Calculated properties

formula	system	theory	remark	result
amorphous SiO2 surface at a coverage of 4.1 OH per nm²	surface O atom (bonded to Si, and to Zn of the adsorbate; 0.5 Å below the adsorbate-free surface's top heavy atom; one of 2 alike) beside the adsorbed product of the step O-H* + O-ZnMe* → (O)2Zn* + CH4 (earlier: ZnMe2 binds at O-H and loses Me as CH4), adsorbed at a surface density of 0.69 × 10¹⁴ per cm²	r2SCAN+rVV10	one small patch, and a learned potential made the glass; the surface is metastable, as it has a lower form; the product may have lower forms	r(O-Si) 1.59 angstrom; O–Zn(ads) bond length 1.80 angstrom
germanium (Ge)	pair made of an oxygen interstitial and substitutional silicon, expt. lattice, q = 0, sym. Cs	HSE06 hybrid DFT	-	O–Si bond length at the defect (64-site supercell, single k-point) 1.605 angstrom
Si(100)-(2×1), with one OH and one H on each dimer, and every OH on the same side of the row	surface O atom (bonded to Si, and to Si of the adsorbate; level with the adsorbate-free surface's top heavy atom) beside the adsorbed product of the step O-H* + SiH2(NEt2)2 → O-SiH2(NEt2)* + HNEt2, coverage 0.85 per nm²	r2SCAN+rVV10	the surface is metastable, as it has a lower form; the product may have lower forms	r(O-Si) 1.66 angstrom; O–Si(ads) bond length 1.63 angstrom